Computed values

formula; system; functional; remark; thermochemical threshold at 0 K [eV]
gas-phase dissociative ionization e⁻ + TeH(NEt2) → TeH⁺ + NEt2 + 2 e⁻; -; PBE0-D3(BJ)//ωB97X-D3(BJ); not checked against measurements; 10.62
gas-phase dissociative electron attachment e⁻ + GaMe2(hmds) → GaMe2⁻ + hmds; hmds: bis(trimethylsilyl)amido; PBE0-D3(BJ)//ωB97X-D3(BJ); not checked against measurements; 3.12
gas-phase ion-pair formation e⁻ + InBr3(SMe2) → InBr3⁻ + Me2S⁺ + e⁻; -; CCSD(T)//ωB97X-D3(BJ); not checked against measurements; 7.31
gas-phase dissociative electron attachment e⁻ + CoCp(CO)(NMe3) → CoCp(NMe3)⁻ (as loosely held pieces) + CO; -; ωB97M-V//ωB97X-D3(BJ); "not checked against measurements; a ground state's spin is unsure"; 1.63